interstitial N atom in the vicinity of the a-HfO2/a-InGaZn4O7 interface, 0.6 Å into the amorphous HfO2 from interface 2, bonded to 3 O at charge +5, bonded to 1 Hf + 1 In + 1 O + 1 Zn at charge -1
functional: HISS
remark: one site in one model; includes a wider rearrangement of the stack; not converged with the cell's size; its depth differs with its charge; the same calculation in HSE06 missed its lab check
(+5/+4) charge transition level above the a-InGaZn4O7 VBM: 1.44 eV
(+4/+3) charge transition level above the a-InGaZn4O7 VBM: 1.93 eV
(+3/+2) charge transition level above the a-InGaZn4O7 VBM: 2.58 eV